Calculated properties

Task: estimate the MACE-MPA-0 (machine-learned potential) result for B3 BeS.
Answer: V/N 14.4 A^3/atom

In experiments on AlAs (F-43m), the band gap is 2.16 eV (cubic, indirect).
Q: What does HSE06 give for zinc blende AlAs [#216]?
A: The calculated energy gap is 2.13 eV.